Simulation summary

Within r²SCAN-D4//ωB97X-D3(BJ), the gas-phase dissociative electron attachment e⁻ + SnH2(OH) → SnH2⁻ + OH (remark: not checked against measurements) is found to have a thermodynamic threshold (T = 0 K) of 1.50 eV.

the loss of H⁻ from GaH₃(OH₂) on gas-phase electron attachment to leave neutral GaH₂(OH₂) was studied in B2GP-PLYP-D3(BJ)//ωB97X-D3(BJ) (remark: not checked against measurements), where its thermodynamic threshold (T = 0 K) equals 2.94 eV.

the gas-phase dissociative electron attachment e⁻ + Mg(CF3)2 → Mg(CF3)⁻ + CF3 was studied in PBE0-D3(BJ)//ωB97X-D3(BJ) (remark: not checked against measurements), where its thermodynamic threshold (T = 0 K) equals 1.04 eV.

Within CCSD(T)//ωB97X-D3(BJ), the gas-phase dissociative ionization e⁻ + TeH(SH) → Te(SH) + H⁺ + 2 e⁻ (remark: not checked against measurements) is found to have a thermodynamic threshold (T = 0 K) of 16.18 eV.

Within ωB97M-V//ωB97X-D3(BJ), the dissociative attachment of a free electron to HfF₃(OH) (gas phase, products HfF₂(OH)⁻ and F) (remark: not checked against measurements) is found to have a thermodynamic threshold (T = 0 K) of 6.01 eV.

the process GaH₂(OH₂)(g) + e⁻ → GaH(OH₂)(g) + H⁺(g) + 2e⁻ was studied in r²SCAN-D4//ωB97X-D3(BJ) (remark: not checked against measurements), where its thermodynamic threshold (T = 0 K) equals 15.57 eV.

Within CCSD(T)//ωB97X-D3(BJ), the gas-phase DI process e⁻ + SiF(NH₂)₃ → 2e⁻ + SiF(NH₂)₂⁺ + NH₂ (remark: not checked against measurements) is found to have a thermodynamic threshold (T = 0 K) of 11.24 eV.

Within PBE0-D3(BJ)//ωB97X-D3(BJ), ion-pair production in the gas phase (e + RhO₃ → RhO₂⁺ + O⁻ + e) (remark: not checked against measurements) is found to have a thermodynamic threshold (T = 0 K) of 11.69 eV.

Within PBE0-D3(BJ)//ωB97X-D3(BJ), the electron-capture-induced dissociation of vapor-phase Cu(O₂CH) into O₂CH and Cu⁻ (remark: not checked against measurements) is found to have a thermodynamic threshold (T = 0 K) of 2.24 eV.

Within B2GP-PLYP-D3(BJ)//ωB97X-D3(BJ), the process CClBr(g) + e⁻ → CBr(g) + Cl⁺(g) + 2e⁻ (remark: this method's mean absolute error is over its lab check's limit) is found to have a thermodynamic threshold (T = 0 K) of 16.18 eV.

Within r²SCAN-D4//ωB97X-D3(BJ), the gas-phase dissociative ionization e⁻ + C2F5CH2OH → CF3CF2CH2 + OH⁺ + 2 e⁻ (parent molecule: 2,2,3,3,3-pentafluoro-1-propanol) is found to have a thermodynamic threshold (T = 0 K) of 16.70 eV.

the process HOCl(g) + e⁻ → ClO(g) + H⁺(g) + 2e⁻ was studied in PBE0-D3(BJ)//ωB97X-D3(BJ) (remark: not checked against measurements), where its thermodynamic threshold (T = 0 K) equals 17.44 eV.

Within ωB97M-V//ωB97X-D3(BJ), ion-pair production in the gas phase (e + TiH₂ → TiH⁺ + H⁻ + e) (remark: not checked against measurements) is found to have a thermodynamic threshold (T = 0 K) of 8.48 eV.

Within PBE0-D3(BJ)//ωB97X-D3(BJ), the gas-phase dissociative ionization e⁻ + AsH2(SiMe3) → AsH(SiMe3) + H⁺ + 2 e⁻ (remark: not checked against measurements) is found to have a thermodynamic threshold (T = 0 K) of 16.67 eV.

the gas-phase ion-pair formation e⁻ + AlCl3(NHMe2) → AlCl2(NHMe2)⁺ + Cl⁻ + e⁻ was studied in r²SCAN-D4//ωB97X-D3(BJ) (remark: not checked against measurements), where its thermodynamic threshold (T = 0 K) equals 7.69 eV.

the gas-phase dissociative electron attachment e⁻ + GaMe3(NMe3) → GaMe2(NMe3) + CH3⁻ was studied in PBE0-D3(BJ)//ωB97X-D3(BJ) (remark: not checked against measurements), where its thermodynamic threshold (T = 0 K) equals 3.31 eV.

Within ωB97M-V//ωB97X-D3(BJ), the gas-phase ion-pair formation e⁻ + SiMe3Cl → SiMe3⁺ + Cl⁻ + e⁻ (remark: not checked against measurements) is found to have a thermodynamic threshold (T = 0 K) of 7.62 eV.

Within PBE0-D3(BJ)//ωB97X-D3(BJ), the gas-phase dissociative ionization e⁻ + LaCl3(NH3) → LaCl3⁺ + NH3 + 2 e⁻ (remark: not checked against measurements) is found to have a thermodynamic threshold (T = 0 K) of 11.17 eV.

Within PBE0-D3(BJ)//ωB97X-D3(BJ), the TaCl₅⁻ + AsH₃ channel of dissociative attachment to TaCl₅(AsH₃) in the gas phase (remark: not checked against measurements) is found to have a thermodynamic threshold (T = 0 K) of -1.97 eV.

Within ωB97M-V//ωB97X-D3(BJ), the gas-phase dissociative electron attachment e⁻ + SbPhCl2 → SbCl2⁻ + Ph (remark: not checked against measurements; a ground state's spin is unsure) is found to have a thermodynamic threshold (T = 0 K) of 1.04 eV.

the gas-phase electron-impact dissociative ionization e + SiHFI → SiHF⁺ + I + 2e was studied in B2GP-PLYP-D3(BJ)//ωB97X-D3(BJ) (remark: not checked against measurements), where its thermodynamic threshold (T = 0 K) equals 11.28 eV.

Within r²SCAN-D4//ωB97X-D3(BJ), the gas-phase electron-impact dissociative ionization e + MnF₃ → MnF₂⁺ + F + 2e (remark: not checked against measurements) is found to have a thermodynamic threshold (T = 0 K) of 14.28 eV.

Within CCSD(T)//ωB97X-D3(BJ), the gas-phase dissociative ionization e⁻ + IrMe3 → IrMe2 + CH3⁺ + 2 e⁻ (remark: not checked against measurements) is found to have a thermodynamic threshold (T = 0 K) of 12.51 eV.

Within PBE0-D3(BJ)//ωB97X-D3(BJ), e + Os(OH) → Os+ + OH- + e (ion-pair production, gas phase) (remark: not checked against measurements; includes a large, rough spin-orbit shift) is found to have a thermodynamic threshold (T = 0 K) of 10.32 eV.

Within ωB97M-V//ωB97X-D3(BJ), the gas-phase ion-pair formation e⁻ + TiF4 → TiF3⁺ + F⁻ + e⁻ (remark: not checked against measurements) is found to have a thermodynamic threshold (T = 0 K) of 11.70 eV.

the gas-phase ion-pair formation e⁻ + Mo(CO)3(CNMe) → Mo(CO)3⁺ + CNMe⁻ (as loosely held pieces) + e⁻ (CNMe: methyl isocyanide) was studied in ωB97M-V//ωB97X-D3(BJ) (remark: not checked against measurements; far from the other functionals), where its thermodynamic threshold (T = 0 K) equals 9.61 eV.

Within PBE0-D3(BJ)//ωB97X-D3(BJ), the gas-phase dissociative ionization e⁻ + TiCpMe2 → TiMe2⁺ + Cp + 2 e⁻ (remark: not checked against measurements) is found to have a thermodynamic threshold (T = 0 K) of 10.72 eV.

OH⁻ formation from InCl(OH)₂ by gas-phase DEA with loss of neutral InCl(OH) was studied in ωB97M-V//ωB97X-D3(BJ) (remark: not checked against measurements), where its thermodynamic threshold (T = 0 K) equals 1.80 eV.

Within r²SCAN-D4//ωB97X-D3(BJ), the gas-phase dissociative ionization e⁻ + MoPhCl5 → MoCl5⁺ + Ph + 2 e⁻ (remark: not checked against measurements) is found to have a thermodynamic threshold (T = 0 K) of 9.70 eV.

the gas-phase dissociative ionization e⁻ + ZnH(tBu) → ZnH + tBu⁺ + 2 e⁻ was studied in CCSD(T)//ωB97X-D3(BJ) (remark: not checked against measurements), where its thermodynamic threshold (T = 0 K) equals 9.61 eV.

the gas-phase DI process e⁻ + PtO(OH) → 2e⁻ + PtO⁺ + OH was studied in CCSD(T)//ωB97X-D3(BJ) (remark: not checked against measurements; some of this molecule's thresholds have a large triples correction; spin-contaminated), where its thermodynamic threshold (T = 0 K) equals 13.40 eV.

the gas-phase dissociative ionization e⁻ + CoCl(CO)3 → Co(CO)3⁺ + Cl + 2 e⁻ was studied in PBE0-D3(BJ)//ωB97X-D3(BJ) (remark: not checked against measurements; a ground state's spin is unsure), where its thermodynamic threshold (T = 0 K) equals 10.68 eV.